Simulation summary

Calculations on N4WZr3 in Pmm2 with TM (remark: doubtful: it includes the strain energy of another functional's geometry) yield a formation energy per atom of -1.40 eV atom⁻¹.
Calculations on CrGa2N3 in C2/m with DFT-PBEsol yield a formation energy per atom of -0.24 eV atom⁻¹.
Calculations on HfO3Pb in P21/m with DFT-PBEsol yield a formation energy per atom of -2.64 eV atom⁻¹.
With DFT-HSE06, we obtain for Ga4HgP4Se in R3m a formation energy per atom of -0.45 eV atom⁻¹.
Calculations on Al3PdTi2 in R-3m with MS1 (remark: doubtful: it includes the strain energy of another functional's geometry) yield a formation energy per atom of -0.63 eV atom⁻¹.
Calculations on FNa2O2Rh in P-3m1 with DFT-r2SCAN yield a formation energy per atom of -1.92 eV atom⁻¹.
With DFT-HSE06, we obtain for AlC2Nb2 in Immm a formation energy per atom of -0.30 eV atom⁻¹.
With DFT-HSE06, we obtain for Ca3CuSr in Pm-3m (remark: doubtful: it includes the strain energy of another functional's geometry) a formation energy per atom of 0.02 eV atom⁻¹.
Calculations on ordered In0.5Al0.5GaO3 in Cm with MS2 (remark: doubtful: it includes the strain energy of another functional's geometry) yield a formation energy per atom of -2.23 eV atom⁻¹.
Calculations on HfNi4Ga in Cmmm with BEEF-vdW yield a formation energy per atom of -0.40 eV atom⁻¹.
With DFT-HSE06, we obtain for Ta5V3 in P4/mmm a formation energy per atom of 0.02 eV atom⁻¹.
Calculations on IrMo in Amm2 with DFT-PBEsol yield a formation energy per atom of -0.20 eV atom⁻¹.
With DFT-HSE06, we obtain for AgSbSn in Amm2 (remark: doubtful: it includes the strain energy of another functional's geometry) a formation energy per atom of 0.13 eV atom⁻¹.
With WC, we obtain for MgSnTa2 in P4/mmm a formation energy per atom of 0.12 eV atom⁻¹.
With DFT-r2SCAN, we obtain for CsRbNa2BrCl3 in Cm a formation energy per atom of -2.09 eV atom⁻¹.
Calculations on AuGaSe2 in P-4m2 with rev-vdW-DF2 yield a formation energy per atom of -0.24 eV atom⁻¹.
Calculations on ordered KIn0.5Ga0.5S2 in I-4 with DFT-PBEsol yield a formation energy per atom of -0.98 eV atom⁻¹.
With DFT-r2SCAN, we obtain for ordered GaP0.4As0.4Sb0.2 in I-4m2 a formation energy per atom of -0.40 eV atom⁻¹.
With DFT (LDA), we obtain for Cs3Rb3ZnHg2Te3 in Imm2 (remark: doubtful: it includes the strain energy of another functional's geometry) a formation energy per atom of -0.64 eV atom⁻¹.
With DFT-PBEsol, we obtain for CNbV in I-42d a formation energy per atom of -0.45 eV atom⁻¹.
Calculations on Ca3S2Te in P-3m1 with DFT (LDA) (remark: doubtful: it includes the strain energy of another functional's geometry) yield a formation energy per atom of -2.17 eV atom⁻¹.
Calculations on Po3TeCl4 in Cm with DFT (LDA) (remark: doubtful: it relaxed to a cell whose proportions differ from the given one's by over 8%) yield a formation energy per atom of -0.52 eV atom⁻¹.
Calculations on Cu4Si2Y in I4/mmm with DFT-HSE06 (remark: doubtful: it includes the strain energy of another functional's geometry) yield a formation energy per atom of -0.17 eV atom⁻¹.
Calculations on NaRhTe2 in R-3m with DFT-PBEsol yield a formation energy per atom of -0.54 eV atom⁻¹.
With DFT-HSE06, we obtain for P2Y in P6/mmm a formation energy per atom of -0.77 eV atom⁻¹.
With DFT-PBEsol, we obtain for Ba2S4Sn in P21/m a formation energy per atom of -1.48 eV atom⁻¹.
Calculations on BaCaGaPt in R3m with TM (remark: doubtful: it includes the strain energy of another functional's geometry) yield a formation energy per atom of -0.56 eV atom⁻¹.
With AM05, we obtain for Ag3NO3Se in R3c a formation energy per atom of 0.02 eV atom⁻¹.
With DFT (LDA), we obtain for ordered In0.25Ga0.25Al0.5P in Amm2 a formation energy per atom of -0.44 eV atom⁻¹.
Calculations on PdPtTi in P63/mmc with DFT (LDA) yield a formation energy per atom of -0.79 eV atom⁻¹.
Calculations on HfMnPdRh in F-43m with DFT (LDA) yield a formation energy per atom of -0.38 eV atom⁻¹.
Calculations on La2S2Se in Immm with DFT-r2SCAN yield a formation energy per atom of -2.42 eV atom⁻¹.